tetragonal Si1 Te4 Y5 (I4/m) by r2SCAN+rVV10 -> net spin moment 0.00 μB/atom
cubic Ag3 Al1 (Fm-3m) by DFT (r2SCAN) -> net spin moment 0.00 μB/atom
orthorhombic Co2 Ge3 Y3 (Cmcm) by DFT (r2SCAN) -> net spin moment 0.00 μB/atom
monoclinic Ba3 O6 Ru1 (P21/c) by DFT (r2SCAN) -> net spin moment 0.00 μB/atom